Within r2SCAN+D3(BJ)-ATM, the (10-10) surface of HfRhAs (P-62m) (22.9 Å film) is found to have a calculated bandgap of 0.00 eV.
The (10-10) surface of K2AgVCl6 (P-3m1) (5.9 Å film) was studied in r2SCAN, where its calculated bandgap equals 0.87 eV.